Crystal & System & Theory & Remark & Result \\
\hline
the aqueous cleavage of the Si-N bond of Si(SiH3)2(NH2)-NHSiH3 (a cluster model of silicon-rich nitride) by HF & 3 further explicit waters, etchant at 1 mol/L, associative path & r²SCAN-D4/SMD//B3LYP-D4 & this method missed its lab check; no saddle was found, so a constrained structure stands in for it; in ωB97M-V/SMD it lies below a neighboring minimum, so is no barrier from that side & G_rel of the 3rd TS (Si-N bond-breaking step, T = 25 °C, zero at isolated reactants) -2.5 kJ mol⁻¹ \\
cleavage of the Si–N bond by aqueous OH⁻ in the SiF3-NHSi(CH3)3 cluster model of SiCN & 3 additional explicit water molecules, 1 M etchant, associative mechanism & PBE0-D3(BJ)/SMD//B3LYP-D4 & this method missed its lab check; in ωB97M-V/SMD it lies below a neighboring minimum, so is no barrier from that side & Gibbs free energy change at 25 °C from the isolated reactants to the third transition state (transfer of hydrogen) -20.6 kJ mol⁻¹ \\
Ge-Se bond breaking by acid hydrolysis (H3O⁺, aqueous) in the GeH2(OH)-SeGeH3 cluster model of GeSe & 3 additional explicit water molecules, 1 M etchant, associative mechanism & PBE0-D3(BJ)/SMD//B3LYP-D4 & this method missed its lab check; in ωB97M-V/SMD it lies below a neighboring minimum, so is no barrier from that side; probably too high, as the hydronium must stay beside the bond & free energy of the third transition state (Ge-Se bond breaking with hydrogen transfer) with respect to the isolated reactants at 25 °C 70.6 kJ mol⁻¹ \\
oxidation of the Zn–S bond in the ZnS cluster model Zn(OH)(H2O)2-SH by Br2 in aqueous solution & explicit solvation by 3 extra waters, 1 molar etchant, oxidation in more than one elementary step & LC-ωPBE-D3(BJ)/SMD//B3LYP-D4 & this method missed its lab check; the vibrations don't confirm a saddle; includes the metal's uptake of water; the metal may hold too few waters & Gibbs energy of the third activated complex (Zn-Br bond forming) minus the summed Gibbs energies of the individual reactants at 25 °C -130.1 kJ mol⁻¹ \\
the aqueous cleavage of the Si-N bond of Si(NH2)F2-N(SiH3)2 (a cluster model of silicon nitride) by HF with H3PO4 & 3 further explicit waters, etchant at 1 mol/L, its parts already together, associative path & r²SCAN-D4/SMD//B3LYP-D4 & this method missed its lab check; in ωB97M-V/SMD it lies below a neighboring minimum, so is no barrier from that side & ΔG(TS3, 2 H transfers) vs. separated reactants at 25 °C -59.3 kJ mol⁻¹ \\
the aqueous cleavage of the Si-O bond of SiF3-OSiH3 (a cluster model of SiO2) by F⁻ & 6 further explicit waters, etchant at 1 mol/L, associative path & PBE0-D3(BJ)/SMD//B3LYP-D4 & this method missed its lab check; in ωB97M-V/SMD it lies below a neighboring minimum, so is no barrier from that side & Gibbs free energy change at 25 °C from the isolated reactants to the third transition state (transfer of hydrogen) -15.1 kJ mol⁻¹; Gibbs free energy change at 25 °C from the separated reactants to transition state 4 (H-transfer step) -14.6 kJ mol⁻¹ \\
the aqueous cleavage of the Ge-Ge bond of Ge(OGeH3)2(GeH3)-GeH3 (a cluster model of germanium under its native oxide) by HF2⁻ & 3 further explicit waters, etchant at 1 mol/L, direct path with no adduct & ωB97M-V/C-PCM//B3LYP-D4 & this method missed its lab check; in ωB97M-V/SMD it lies below a neighboring minimum, so is no barrier from that side & Gibbs free energy change at 25 °C from the isolated reactants to the third transition state (transfer of hydrogen) 95.1 kJ mol⁻¹ \\